With r2SCAN meta-GGA, we obtain for an O atom (bonded to 1 In, 2 Ga and 1 Zn; 2.82 Å from the defect) at interstitial H (charge +1; as a hydroxyl; nearest metals Ga at 2.5 Å, Ga at 2.6 Å, Zn at 2.6 Å, In at 2.7 Å and Ga at 2.9 Å) in amorphous InGaZnO4 of low density (5.24 g/cm³) (remark: not checked against measurements; a learned potential made the glass; without the cell's charged background, about 0.2 eV higher per unit of positive charge; with the core hole its sign may differ) an O 1s binding energy shift without final-state effects, relative to the O average in the defect-free film of 0.84 eV and an initial-state ΔBE(O 1s) vs. the same atom without the defect of 0.13 eV.
With r2SCAN meta-GGA, we obtain for an O atom (bonded to 4 Ga; 3.52 Å from the defect) at an O vacancy holding two H (charge 0; as two H on metals; the missing O was bonded to 3 Ga; nearest metals Ga at 1.8 Å, Ga at 2.0 Å, Ga at 2.4 Å, Ga at 2.8 Å and Zn at 3.2 Å) in amorphous multicomponent oxide with In, Ga and Zn cations in a mole ratio of 1:4:1 (remark: not checked against measurements; a learned potential made the glass; with the core hole its sign may differ) an O 1s binding energy shift without final-state effects, relative to the O average in the defect-free film of -0.40 eV and an initial-state ΔBE(O 1s) vs. the same atom without the defect of -0.05 eV.